Simulation summary

We ran rev-vdW-DF2 on SiHCH2CHCH2 adsorbed on Si-terminated IrSi(011) (axes b < a < c) and found that its minimum bond length from adsorbed-species carbon to surface iridium is 2.18 Å, its minimum bond length from adsorbed-species carbon to surface silicon is 1.91 Å, its minimum bond length from adsorbed-species silicon to surface iridium is 2.36 Å, its longest intra-adsorbate C-C bond length is 1.53 Å, its carbon–silicon bond length in the adsorbate is 1.91 Å and its silicon–hydrogen bond length in the adsorbate is 1.50 Å.
When an O atom (bonded to 1 In, 1 Ga and 1 Zn; to 2 In, 1 Ga and 1 Zn without the defect; 1.84 Å from the defect) at interstitial H (charge -1; as a hydroxyl; nearest metals Zn at 2.3 Å, Ga at 2.3 Å, In at 2.5 Å, Ga at 2.8 Å and In at 2.8 Å) in amorphous phase of InGaZnO4 (3 K/ps quench) is calculated with r²SCAN (remark: such values missed their lab check; a learned potential made the glass; it may ionize in a larger cell; metals trap two of the electrons, and in HSE06 such forms are almost never as stable as charge +1), the C_Q(¹⁷O) is 3.45 MHz and the EFG asymmetry parameter η is 0.46.